Computed values

- H6NO2P (Cmme): r2SCAN with spin–orbit coupling spin-splitting energy ΔE (VB) 0.00 meV, spin-splitting coefficient αVB 0.00 eV Å, CB spin splitting 0.00 meV, k-linear conduction-band spin-splitting coefficient 0.00 eV Å
- LaPdCuAl5 intermetallic (Imm2): r²SCAN G 58.8 GPa, modulus of elasticity in tension 147 GPa, Poisson ratio 0.25, mass density 5.10 g/cm^3, bulk modulus −V(∂P/∂V) 99.2 GPa, AU 0.13
- Ag2PdRuF8 (silver palladium ruthenium fluoride) (P-1): r²SCAN mean Ru spin magnetic moment including the spin polarization it induces 2 μ_B
- Fe2RhPd (P4/mmm): r²SCAN ⟨q_Bader⟩(Fe) 0.65 e, ⟨q_Bader⟩(Rh) -0.69 e, ⟨q_Bader⟩(Pd) -0.61 e
- Ni5ZrO4(BO3)2 (Pmc21): r2SCAN+U ΔHf -2.02 eV atom⁻¹
- SrPtUO6 (strontium platinum uranium oxide) (P-31c): r²SCAN n-type DOS effective mass 21 m0, 300 K effective density of conduction-band states NC 2.5e+21 cm⁻³, energy offset of the second conduction band from the first 0.00 eV, hole eff. mass 2.0 m0, hole DOS effective mass 3.2 m0, VB effective density of states at 300 K 1.4e+20 cm⁻³
- TiMn2Co intermetallic (F-43m): r²SCAN computed bandgap 0.00 eV
- Ho3ReB7 (Cmcm): r²SCAN number of 5d electrons per holmium atom in filled states 2.1, occupied Ho 5d band center relative to the Fermi level -3.14 eV, number of 5d electrons per rhenium atom in filled states 5.7, occupied Re 5d band center relative to the Fermi level -3.01 eV, number of 2p electrons per boron atom in filled states 2.5, occupied B 2p band center relative to the Fermi level -3.78 eV
- NiIr2Zn intermetallic (Cm): r²SCAN ⟨q_Bader⟩(Ni) 0.17 e, ⟨q_Bader⟩(Ir) -0.36 e, ⟨q_Bader⟩(Zn) 0.55 e
- Zn2SnSiN4 (Pmn21): r²SCAN energy spacing of the two uppermost valence bands 0.06 eV
- RbYMo2O8 (rubidium yttrium molybdenum oxide) (P-3m1): r²SCAN n-type DOS effective mass 2.9 m0, 300 K effective density of conduction-band states NC 1.2e+20 cm⁻³, energy offset of the second conduction band from the first 0.00 eV, hole eff. mass 3.9 m0, hole DOS effective mass 10 m0, VB effective density of states at 300 K 8.5e+20 cm⁻³
- La4Ag3Ga2 intermetallic (P-3m1): r²SCAN first-neighbor distance r(Ag–Ga) 2.76 Å, first-neighbor distance r(La–Ga) 3.15 Å, first-neighbor distance r(La–Ag) 3.21 Å, minimum La–La interatomic distance 3.21 Å
- NbNi6Al intermetallic (P-6m2): r²SCAN Vzz(Nb) -2.91 ×10²¹ V/m², electric field gradient asymmetry η at the niobium nucleus 0.00, modulus of the niobium nuclear quadrupole coupling e²Qq/h 22.5 MHz, position of the highest-frequency peak in the niobium NQR spectrum 3.76 MHz, Vzz(Al) -0.13 ×10²¹ V/m², electric field gradient asymmetry η at the aluminum nucleus 0.00
- Cu2InTe2S (Cc): r2SCAN+rVV10 ΔHf -0.31 eV atom⁻¹
- Ti2Ir (I4/mmm): r²SCAN spectral reflectance R(λ) at 450 nm 56 %, spectral reflectance R(λ) at 550 nm 61 %, spectral reflectance R(λ) at 633 nm 57 %, spectral reflectance R(λ) at 650 nm 57 %
- MgNbMoO6 (magnesium niobium molybdenum oxide) (P4_2nm): r2SCAN+U shifted to the HSE06 gap RI at 589 nm (polarization ⊥ c) 2.69, refractive index along the c axis at 589 nm 2.59